Computed values

Compound & Space group & System & Method & Remark & Surface energy [J/m²] \\
\hline
CdSnAs2(11-20) surface & R-3m & 6.0 Å thick film & rSCAN & doubtful: it includes the strain energy of another functional's geometry & 0.65 \\
SrCuSb & P63/mmc & (11-20) surface, 8.9 Å film & DFT-r2SCAN & doubtful: it includes the strain energy of another functional's geometry & 0.86 \\